crystal; symmetry; theory; result
Ni2Li2Si; No. 141; r2SCAN; "density 4.16 g/cm³; cohesive energy 3.43 eV/atom; states at Fermi level 0.477 per eV per atom"
La5Ge3; P63/mcm; r²SCAN+rVV10; "density 6.27 g/cm³; energy above competing phases 38 meV/atom; cohesive energy 4.98 eV/atom; states at Fermi level 0.68 per eV per atom"
Rb2P3; No. 69; r²SCAN+rVV10; "density 2.81 g/cm³; energy above competing phases -46 meV/atom; cohesive energy 3.03 eV/atom"
KMn2AsSe; I4mm; r²SCAN+rVV10; "density 4.27 g/cm³; energy above competing phases -20 meV/atom; cohesive energy 3.60 eV/atom"